## AlB2-type TiB<sub>2</sub> in P6/mmm
PBEsol results
remark: doubtful: two programs disagree under PBEsol
ρ<sub>ab</sub> (phonon-limited, 300 K): 5.953 μΩ-cm
ρ<sub>ph</sub>(300 K) along c: 7.495 μΩ-cm
observed: resistivity = 9 μΩ cm (298 K), resistivity = 6.5 μΩ cm (single crystal, along c, 293 K)